Calculated properties

Within G0W0@ωB97X-D3(BJ)//ωB97X-D3(BJ), gaseous RhHCl2 (name: dichlorohydridorhodium) (remark: not checked against measurements; a ground state's spin is unsure) is found to have an EB of occupied level 19 (numbered from the HOMO, degenerate levels grouped) of 25.2 eV.